When a Ga atom (with a share of the trapped electrons; neighbours O at 1.79, 1.85, 1.87 and 1.93 Å; nearest metal In at 3.05 Å; 2.28 Å from the defect) at an O vacancy (charge 0; the missing O was bonded to 2 In, 1 Ga and 1 Zn; nearest metals Zn at 1.8 Å, In at 1.8 Å, Ga at 2.3 Å, In at 2.6 Å and Zn at 3.3 Å) in a-InGaZnO (In:Ga:Zn = 1:3:6) is calculated with HSE06 ΔSCF on r2SCAN geometries (remark: not checked against measurements; a learned potential made the glass; it may ionize in a larger cell), the core-level Ga 2p binding-energy shift (relative to its element's mean in the defect-free film) is -0.22 eV. When 4H-SiC (P63mc) with As on 2.78% of the C sites (1.3×10²¹ cm⁻³) (periodic array of neutral dopants, site beside 4 Si (hexagonal), at the undoped r2SCAN lattice, site symmetry 3m, no spin-orbit coupling) is calculated with HSE06 on r2SCAN geometries (remark: not checked against measurements; another form is close in energy, and other methods may prefer it), the dopant scattering potential for electrons (rms matrix element times cell volume, between states 0.79 Å⁻¹ apart and 0.40 eV from the band edge) is 70 eV Å³. We ran LAK on r2SCAN geometries on InP (F-43m) with Cd on 1.56% of the In sites (3.1×10²⁰ cm⁻³) (periodic array of neutral dopants, at the undoped r2SCAN+rVV10 lattice, no spin-orbit coupling) (remark: the same calculation in HSE06 missed its lab check) and found that its calculated change in the band gap (undoped host with as many holes in jellium) is 0.005 eV, its rise of the absorption edge (undoped host with as many holes in jellium) is 0.213 eV, its optical effective mass (undoped host with as many holes in jellium) is 0.539 m_e and its unscreened plasma energy (undoped host with as many holes in jellium) is 0.886 eV. We ran RPBE on rescaled r2SCAN geometries on a self-supporting film (orientation (110), thickness 0.68 nm) of Ir (iridium) (#225) (5 atomic layers thick, top surface covered by an ordered nitrogen overlayer at 9.5 atoms nm⁻²) (remark: this method missed its lab check on elements' work functions) and found that its work function (mean of the top and bottom faces) is 4.93 eV. When a Zn atom (bonded to 5 O; 3.44 Å from the defect) at interstitial H (charge +1; as a hydroxyl; nearest metals Ga at 2.3 Å, Ga at 2.4 Å, Zn at 2.6 Å, Zn at 2.6 Å and Ga at 2.9 Å) in amorphous InGaZnO4 is calculated with r2SCAN (remark: such values missed their lab check; a learned potential made the glass), the quadrupole coupling C_Q of ⁶⁷Zn is -12.4 MHz and the field-gradient asymmetry η is 0.40. We ran r2SCAN+rVV10 on Zr_Se in free-standing monolayer 1T-ZrSe$_2$ (remark: a shallow level, mostly set by the cell's size; depends on the cell's size; the same atoms are lower as another defect; such values missed their lab check) and found that its transition level above valence band (+1/0) is 0.71 eV, its transition level below conduction band (+1/0) is 0.13 eV and its transition level relative to the vacuum level (+1/0) is -5.28 eV. We ran PBEsol on rescaled r2SCAN geometries on a self-supporting film (orientation (111), thickness 1.89 nm) of Al$_3$Sc (scandium trialuminide) (#221) (8 atomic layers thick, top surface covered by an ordered hydrogen overlayer at 3.5 atoms nm⁻²) (remark: not checked against measurements) and found that its adsorption energy per H atom (against ½ H2, negative if bound, without zero-point energy) is -0.51 eV. We ran ωB97M-V//ωB97X-D3(BJ) on removal of one neutral chlorine atom from SiCl(NH$_3$)⁺ in vacuum to leave Si(NH$_3$)⁺ (remark: not checked against measurements) and found that its dissociation energy at 0 K is 4.66 eV. We ran rev-vdW-DF2 on the band of the O-H stretch of hydrogen-bonded OH bonded to two Hf (the higher in wavenumber of 2 such; one mode per cell) at the reacting site after the step O-H* + MoO2Cl2 → O-MoO2Cl* + HCl on hydroxylated monoclinic HfO2(-111), with 2.3 terminal OH and 2.3 bridging OH per nm² (1.3 nm² cell) (remark: not checked against measurements; the product may have lower forms) and found that its infrared intensity (per cell, field normal to the surface) is 26 km/mol. When substitutional Si on the Be site in wurtzite beryllium oxide (charge state 0, orientational average) is calculated with HSE06 (partly with r2SCAN force constants) + T-matrix and Boltzmann transport (remark: the same calculation in r2SCAN missed its lab check), the threshold defect concentration (lowering the lattice thermal conductivity at 300 K by 10%) is 4.5e+18 cm⁻³ and the threshold defect concentration (lowering the lattice thermal conductivity at 300 K by 50%) is 4.9e+19 cm⁻³. When Hf$_{0.5}$Zr$_{0.5}$O$_2$:(Y,F) in the polar Pca2₁ phase, 6.25% cation-site Y and 3.12% anion-site F (zero external stress, one Hf$_{15}$Zr$_{15}$Y$_2$O$_{62}$F$_2$ SQS supercell, one domain, index 1 for the long axis and 3 for the polar axis, pointing along P relative to fluorite) is calculated with r2SCAN (remark: not checked against measurements), the piezoelectric constant d33 is -1.7 pm/V, the piezoelectric constant d31 is -3.5 pm/V, the piezoelectric constant d32 is -2.3 pm/V, the piezoelectric constant d15 is -3.5 pm/V, the piezoelectric constant d24 is 7.4 pm/V and the piezoelectric constant d33,f of a clamped film (along c) is -3.42 pm/V. When the reaction [S]* + HfCp(NMe2)3 → NMe2* + [S]Hf(C5H5)(NMe2)2* (HfCp(NMe2)3 = (cyclopentadienyl)tris(dimethylamido)hafnium) at a full inhibitor layer of butanethiol (bound by BuSH → C4H9* + S* + ½ H2; 2.7 per nm²) on pristine W(110) (lateral cell area 1.48 nm², under 10 Pa of gas) is calculated with transition-state theory on optB88-vdW//r2SCAN+rVV10 (remark: not checked against measurements; from a constrained structure, not a true saddle; with estimated vibrations), the log10 of the rate constant of the reaction from the adsorbed state in s⁻¹ (250 °C) is -9.1. When the reaction O-H* + AlMe2(OiPr) → O-AlMe2* + iPrOH (AlMe2(OiPr) = isopropoxodimethylaluminium) on methylated amorphous SiO$_2$ with 2.8 Si-CH$_3$/nm² and 1.4 OH/nm² (model of SiOCH) (lateral cell area 1.45 nm², under 10 Pa of gas) is calculated with transition-state theory on r2SCAN+rVV10 (remark: not checked against measurements; an upper limit; one patch of a glass that a learned potential made; the slab may have a lower form), the Arrhenius activation energy of desorption of the gaseous product (250 °C) is 1.35 eV, the log10 of the prefactor of desorption of the gaseous product in s⁻¹ (250 °C) is 18.1 and the log10 of the rate constant of desorption of the gaseous product in s⁻¹ (250 °C) is 5.1. When HCHO* dissociation to CH$_2$* and O* on Mo/Si-terminated t-MoSi$_2$(110) is calculated with r2SCAN+rVV10//rev-vdW-DF2 (remark: not checked against measurements), the reaction energy (each species adsorbed separately) is -0.86 eV. When GeCl4 adsorbed on bare (100)-oriented Si$_{0.5}$Ge$_{0.5}$ surface reconstructed into a p(2×2) pattern of tilted dimers (lateral cell area 1.22 nm², under 10 Pa of gas) is calculated with transition-state theory on rev-vdW-DF2//r2SCAN+rVV10 (remark: not checked against measurements; one random arrangement of the alloy), the log10 of the equilibrium fractional coverage by the intact molecule, ignoring reactions (250 °C) is -8.3. We ran r2SCAN on an O atom (neighbours Zn at 1.93 Å (which has 4 O), In at 2.18 Å (5 O), In at 2.22 Å (5 O), In at 2.44 Å (6 O); 2.55 Å from the defect) at interstitial H (charge -1; as H on metal; nearest metals In at 1.9 Å, In at 2.1 Å, In at 3.6 Å, In at 3.7 Å and In at 3.8 Å) in amorphous indium-zinc oxide (2:1 In:Zn) (remark: such values missed their lab check; a learned potential made the glass; usually not the lowest form at this charge) and found that its quadrupole coupling C_Q of ¹⁷O is -3.00 MHz and its field-gradient asymmetry η is 0.82. We ran optB88-vdW on rev-vdW-DF2 geometries on an ordered monolayer of the alkyne C10H18 (R-C≡CH → RCC* + ½ H2, R = octyl) on bare Mo(110) (3.58 molecules per nm², 1 per cell) (remark: this kind of calculation missed its lab check; such changes were mostly too negative; noisy by about 0.05 eV) and found that its change in work function on coating is -0.85 eV. When the reaction W((CH3)3CN)2(N(CH3)2)2(g) + 2 SiH4(g) → WSi2(s) + 2 CH3C(CH2)CH3(g) + 2 CH3NCH2(g) + 3 H2(g) + 2 NH3(g) is calculated with ωB97M(2) with measured sublimation enthalpies and rev-vdW-DF2's formation energy of the solid (remark: the same calculation in ωB97M-V missed its lab check), the reaction enthalpy at 298 K is 1.45 eV. We ran optB88-vdW//rev-vdW-DF2 on CH$_3$CH(CH$_3$)CH$_3$_ads → CH$_3$CH(CH$_2$)CH$_3$_ads + H_ads on aluminum-terminated Al$_3$Ta(110) (remark: the same calculation in rev-vdW-DF2 missed its lab check) and found that its activation barrier from the adsorbed reactant is 1.71 eV and its energy of the transition state relative to the gas-phase reactant is 1.27 eV. When layer of C adatoms on the (110) surface of CoSi$_2$ with mixed Co-Si termination (slab cell with a surface area of 1.21 nm²) is calculated with optB88-vdW//rev-vdW-DF2 (remark: not checked against measurements), the mean formation energy per adsorbate (0.8 per nm², against CH4(g) and H2(g)) is 2.21 eV and the mean formation energy per adsorbate (2.5 per nm², against CH4(g) and H2(g)) is 2.34 eV. We ran a collision-limit estimate on ωB97M-V//PBE0-D3(BJ) on the gas-phase reaction IrCp(CO)(OH2) → IrCp(OH2) + CO (remark: not checked against measurements) and found that its log10 of an upper bound on the high-pressure rate constant in s⁻¹ (200 °C) is -9.5, its log10 of an upper bound on the high-pressure rate constant in s⁻¹ (300 °C) is -4.5 and its log10 of an upper bound on the high-pressure rate constant in s⁻¹ (400 °C) is -1.1. When ZnMe2 adsorbed on amorphous Al2O3 with 7.2 OH per nm² (molecular adsorption, coverage 0.90 nm⁻²) is calculated with r2SCAN+rVV10 (remark: not checked against measurements; one small patch, and a learned potential made the glass; the surface is metastable, as it has a lower form), the adsorption energy (negative if bound) is -0.91 eV. When a regular O atom near the interface of amorphous Al2O3 on ZnO(11-20) (2.3 Å into the amorphous Al2O3 from interface 2, total charge +1, reaction: O-H → H on another O, sought towards the channel's middle) is calculated with HSE06 (remark: one path at one site in one model; an end point may not be fully relaxed; not checked against measurements), the forward barrier is 0.52 eV, the reverse barrier is 0.62 eV and the reaction energy (final less initial state) is -0.09 eV. When wurtzite-structure GaN containing 8.33 at.% lithium and 8.33 at.% niobium relative to total cations (zero stress, single Ga$_{40}$Li$_4$Nb$_4$N$_{48}$ SQS, homogeneous polarization switching via the nonpolar h-BN-like phase) is calculated with PBEsol (remark: not checked against measurements), the switching barrier is 253.5 meV per formula unit, the energy of the reversed state relative to the start, with the dopants left in place is -5.6 meV per formula unit and the spontaneous polarization (half the charge switched along c) is 122.8 μC/cm². We ran r2SCAN on wurtzite-structure GaN with 33.3% of its cation sites occupied by Lu ((0001) thin film under 0% biaxial strain, one quasirandom Ga$_{32}$Lu$_{16}$N$_{48}$ supercell) (remark: not checked against measurements) and found that its longitudinal sound speed along c at open circuit is 5.72 km/s. We ran HSE06 on O vacancy with 2 added H atoms near the amorphous HfO$_2$/amorphous InGaZnO$_4$ interface (in the amorphous HfO$_2$, 5.7 Å away from interface 1) (remark: one site in one model; a lower structure may be missing; the passivant doesn't stay bonded at the defect; includes a wider rearrangement of the stack; not checked against measurements) and found that its binding energy (positive if bound) relative to 2 separate atoms of interstitial H 5.6 Å into the amorphous HfO2 (Fermi level at the VBM of amorphous InGaZnO4) is 0.15 eV, its binding energy (positive if bound) relative to 2 separate atoms of interstitial H 5.6 Å into the amorphous HfO2 (Fermi level at mid-gap of amorphous InGaZnO4) is 0.15 eV and its binding energy (positive if bound) relative to 2 separate atoms of interstitial H 5.6 Å into the amorphous HfO2 (Fermi level at the CBM of amorphous InGaZnO4) is 0.15 eV. We ran r2SCAN with HSE06 band edges on substitutional Mn on the In site in cubic indium oxide (substituting at Wyckoff site 24d with 6 O around it at a mean 2.19 Å, best-case growth environment for doping, Mn and In chemical potentials -2.98 and -2.22 eV versus their elemental reservoirs) (remark: a lower state may be missing; not checked against measurements) and found that its formation energy with Fermi level at valence band top (charge +1) is -1.65 eV, its formation energy with Fermi level at valence band top (charge 0) is 0.50 eV and its formation energy with Fermi level in mid gap is -0.35 eV. When a surface N atom (bonded to 5 Mo; level with the surface's top heavy atom; one of 8 alike) of bare (001)-oriented β-Mo$_2$N surface is calculated with RPBE ΔSCF on r2SCAN+rVV10 geometries (remark: its lab check passed, but had no case like this), the core-level N 1s binding energy (from the Fermi level, calibrated to one measured line) is 397.82 eV and the core-level N 1s binding-energy shift (relative to the substrate's own line) is -0.37 eV. We ran rev-vdW-DF2 on gaseous Ga2(C6H12NO)2(Me)4 (C6H12NO has SMILES CC([O-])=NC(C)(C)C) (from the crystal with space group P-1, hypothetical packing copied from the Al analogue) (remark: a free molecule has an imaginary mode) and found that its dipole moment is 0.45 D, its mean Ga-N bond length is 2.160 Å, its mean Ga-O bond length is 2.230 Å and its mean Ga-C bond length is 1.966 Å. When the third transition state in the aqueous cleavage of the Zr-O bond of ZrF3-OZr(OH)3 (a cluster model of ZrO2) by H2O2 (keeping its O-O bond) (3 further explicit waters, etchant at 1 mol/L, a path on which the metal first binds the new group; at this point: Zr-O forms and H transfer) is calculated with B3LYP-D4/C-PCM, the Zr-O distance (bond to the leaving group) is 2.162 Å, the magnitude of the imaginary frequency is 566 cm-1, the Zr-O distance (forming bond) is 2.166 Å and the angle between the forming bond and the bond to the leaving group is 89 degrees. We ran r2SCAN on the hcp Ru(0001) / 2 atomic planes of bcc Ta(110) / hcp Ru(0001) junction (stack listed bottom to top, 11:9:11 surface unit cells, maximum strain 0.1%, twist between close-packed rows of successive crystals 5° then 5°) (remark: an idealized interface) and found that its interlayer spacing (between the Ta and the upper Ru) is 2.27 Å and its shortest Ta-Ru distance (between the Ta and the upper Ru) is 2.58 Å. We ran r2SCAN on TaN (tantalum nitride) (#187) (WC prototype, fully relaxed shear in the (0001)[2$\bar{1}$$\bar{1}$0] slip system) (remark: past the first instability in r2SCAN) and found that its stiffness of the softest long-wavelength acoustic wave (at 17.5% shear strain) is -42.6 GPa, its stiffness of the softest long-wavelength acoustic wave (at 21% shear strain) is -570.1 GPa and its stiffness of the softest long-wavelength acoustic wave (at 24.5% shear strain) is -4611.4 GPa.